Simulation summary

amorphous mixed oxide of indium, gallium and zinc in the atomic proportions 2:1:3, Zn atom (bonded to 4 O; 3.87 Å from the defect) at an O vacancy (charge 0; the missing O was bonded to 1 In, 1 Ga and 2 Zn; nearest metals Zn at 1.6 Å, Zn at 1.6 Å, In at 2.0 Å, Ga at 2.3 Å and Zn at 3.3 Å)
functional: HSE06 on r²SCAN geometries
remark: such values missed their lab check; a learned potential made the glass
C_Q(⁶⁷Zn): -30.1 MHz

one Cr atom adsorbed on 2% biaxially tensile-strained free-standing pristine monolayer 1H-MoS2, relaxed adsorbed position, 81 atoms per periodic cell of the sheet
functional: HSE06+rVV10 on r²SCAN+rVV10 geometries
remark: the spin state depends on the k-mesh
ε_HOMO relative to E_vac on the atom's side: -4.55 eV
lowest unoccupied eigenvalue aligned to the electrostatic vacuum potential on the atom's side: -4.21 eV

Ge(100)-(2×1) slab with one OH at the same end of every dimer in a row and one H at the opposite end, Si atom (in Cl3Si; bonded to 3 Cl, and to O of the surface) of reacted SiHCl3 (split into Cl3HOSi (with OH from the slab, with no bond to the surface) and H (on Ge)), surface coverage 0.78 nm⁻²
functional: PBEsol ΔSCF on r²SCAN+rVV10 geometries
remark: its lab check passed, but had no case like this; other products may be lower
Si 2p3/2 BE (vs. E_vac of the adsorbate-free surface, one-point calibration to experiment): 108.05 eV

bixbyite In2O3 [Ia-3], C_O, N↑ − N↓ equivalent to 1 μB at q = +3 and 0 μB at q = +2
functional: HSE06 hybrid DFT
remark: it has rearranged away from the named sites; a lower state was found; one charge is never the lowest (negative U); the host also self-traps holes; from an extrapolated curve; such barriers missed their lab check, and real ones can be far lower
activation barrier for capture of a hole at charge +2, Marcus model: 0.09 eV

additional F atom in a-Ru37Ta37N26, single cell, highest saddle of the easiest percolating path, neighbours Ta 2.09, Ta 2.17, N 2.40 Å, no ZPE
functional: RPBE on rescaled r²SCAN geometries
remark: not checked against measurements; for H in metallic glasses such barriers are mostly above the measured ones; a learned potential made the glass
E_a for permeation from F2(g) per atom: -0.95 eV
diffusion activation energy E_D: 2.57 eV

alpha-Al2O3 [R-3c], C on O's site next to interstitial Cu, charge 0, spin 1/2, about C1 symmetry, nucleus: Cu with 1 C at 1.91 Å, 5 O at 2.04 to 2.10 Å and 2 Al at 2.21 to 2.23 Å, part of the defect and with the most spin
functional: DD-PBE0 on HSE06 geometries
remark: not checked against measurements
e²Qq/h for ⁶³Cu: -43.9 MHz

rutile TiO2 [P42/mnm], Mn on Ti's site, net spin 4 μB at charge +1 and 3 μB at charge 0
functional: HSE06 hybrid DFT
remark: the same atoms are lower as another defect; depends on the cell's size; such barriers missed their lab check, and real ones can be far lower
classical electron trapping barrier from configuration-coordinate potential energy curves, defect charge +1 before capture: 1.30 eV

SiH3CH3* decomposition to SiH2CH3* + H* over Co/Si-terminated CoSi(100) with 13.7 atoms/nm² of predeposited silicon, A = 1.17 nm²
functional: optB88-vdW//rev-vdW-DF2
remark: not checked against measurements
reaction energy with each species adsorbed separately: -1.02 eV

Si monovacancy near the SiO2/Si(001) interface (model 3), 2.1 Å into Si from interface 1, 4-fold Si-coordinated site
functional: HSE06 hybrid DFT
remark: one site in one model; the defect moves or rebonds away from this site; includes a wider rearrangement of the stack; its rebonding leaves an atom further out short of a bond; this method missed its lab check
energy level above the valence band of silicon for a vertical change of charge state from -1 to 0: 0.25 eV
relaxation energy after the vertical transition from charge -1 to 0: 0.48 eV
ΔQ between the relaxed geometries of charge states 0 and -1: 3.0 amu^½ Å

a-Si:H (10% H, H12Si108 cell), reaction Si-H + NH3 → Si-NH2 + H2 of one molecule with one Si-H bond, reacting bond 1.5 Å long, chosen for a low transition-state energy, attacked atom Si bonded to H (1.50 Å) and three Si (2.35, 2.36, 2.38 Å), leaving atom H bonded to 1 Si
functional: transition-state theory on r²SCAN+rVV10
remark: not checked against measurements; a learned potential made the glass; other bonds change too; the highest of 2 saddles; includes the molecule's move from another atom, where it may react more easily; rough, as the saddle's unstable mode wasn't resolved; no tunnelling or back reaction
decadic logarithm of the kinetic prefactor in s⁻¹ with the zero-point vibrational term at 25 °C: 12.5
decadic logarithm of the rate coefficient in s⁻¹ for a molecule in the site neighbouring the bond at 400 °C: -2.4
decadic logarithm of the kinetic prefactor in s⁻¹ with the zero-point vibrational term at 400 °C: 12.3
decadic logarithm of the rate coefficient in s⁻¹ for a molecule in the site neighbouring the bond at 900 °C: 3.8
decadic logarithm of the kinetic prefactor in s⁻¹ with the zero-point vibrational term at 900 °C: 12.2

uncovered (110) face of molybdenum, Cl atom (in Cl3OW; bonded to W) of reacted WOCl4 (split into Cl3OW (on Mo) and Cl (on Mo)), surface coverage 0.89 nm⁻²
functional: r²SCAN ΔSCF on r²SCAN+rVV10 geometries
remark: not checked against measurements; other products may be lower
Cl 2p3/2 BE shift (after adding the work function of the surface without adsorbates, reference: Cl attached to W in WOCl4 vapor): -2.82 eV
Cl 2p3/2 BE shift, initial-state part (adsorbate-free surface WF added, reference: Cl bonded to W in gas-phase WOCl4): -0.69 eV
electronic relaxation part of the work-function-corrected chlorine 2p3/2 XPS shift vs. Cl attached to W in WOCl4 vapour (Φ of the adsorbate-free surface added): -2.13 eV

unfunctionalized NiAl(110), ordered monolayer of the phosphonic acid C8H19O3P (R-PO(OH)2 → RPO3* + H2, R = octyl), molecular coverage 3.46 nm⁻², 2 per periodic cell
functional: r²SCAN+rVV10 on rev-vdW-DF2 geometries
remark: this kind of calculation missed its lab check; such changes were mostly too negative; the molecules pull a cation off the surface, and may etch it
ΔWF upon coating: -1.89 eV

ordered Mg0.5Zn0.5Se [P-4m2], Pd_Mg, ordered alloy
functional: r²SCAN+rVV10
remark: the spin is unsure
unpaired electron count at charge 0: 2
unpaired electron count at charge -1: 1
unpaired electron count at charge -2: 0.0
μ_Pd in the PAW sphere at defect charge state q = 0: 0.91 μ_B
μ_Pd in the PAW sphere at defect charge state q = -1: 0.59 μ_B

a-Al2O3 on a-InGa3Zn2O8, O atom (bonded to 3 Al at 1.77 to 1.87 Å; 2.4 Å from the defect's centre; 5.3 Å into the amorphous Al2O3 from the other interface) at an O vacancy (charge 0; 5.2 Å into the amorphous Al2O3 from the interface) in a stack
functional: HSE06 ΔSCF
remark: atoms' shifts narrowly missed their lab check; one small model of the interface
defect-induced shift in the O 1s binding energy of the same atom: -0.04 eV

insertion SiH(CH3)3(g) + SiCl2(g) → CH3SiH(CH3)SiCl2CH3(g)
functional: CCSD(T)//ωB97X-D3(BJ)
enthalpy change from reactants to products at 298 K: -152.8 kJ mol⁻¹

wurtzite GaN [P63mc], P on N's site next to interstitial F, charge +1, Cs symmetry
functional: RPBE at r²SCAN's lattice
fluorine–phosphorus bond distance in the defect center: 1.699 angstrom